Simulation summary

transition-state theory on optB88-vdW//r²SCAN+rVV10 gives the reaction MoF6 → MoF5* + F* at a full inhibitor layer of pyridine (bound by pyridine → C5H4N* + ½ H2; 4.7 per nm²), less one molecule per cell, on clean W(110) (lateral cell area 1.48 nm², under 10 Pa of gas) (remark: not checked against measurements; from a constrained structure, not a true saddle; the adsorbed precursor is ionized, so this holds only at about one per cell; the inhibitors move aside, over an unknown barrier; the rate leaves out the wait in a deeper state, so may be far too fast; the top may be a constrained point on the way into the layer; with estimated vibrations) a log10(k/s⁻¹) from the adsorbed state at 400 °C of 12.3.

DFT (r2SCAN) gives a Ge atom occupying a Si lattice site neighboring a Mg atom occupying a Si lattice site (Ge_Si–Mg_Si) in alpha-quartz silicon dioxide (charge -2, atom: O with 1 Ge at 1.68 Å and 1 Mg at 1.92 Å, 1.7 Å from the defect) a ground-state q_Bader(O) of -1.31 e and a Δq_Bader(O) relative to the pristine bulk of 0.32 e.

DFT (r2SCAN) predicts that an Y atom occupying a Hf lattice site (Y_Hf) in polar orthorhombic hafnium dioxide [Pca2₁, #29] has a nearest-neighbour Y–O distance, charge state +1 of 2.11 Å, a displacement of Y from the lattice site in charge state +1 of 0.25 Å, a nearest-neighbour Y–O distance, charge state 0 of 2.15 Å and a displacement of Y from the lattice site in charge state 0 of 0.05 Å.

r²SCAN-D4//ωB97X-D3(BJ) gives gaseous ZnMe(OiPr) (name: isopropoxo(methyl)zinc) (remark: not checked against measurements; the ion is at best metastable) an AEA of -0.10 eV and a negative-ion vertical detachment energy of 1.06 eV.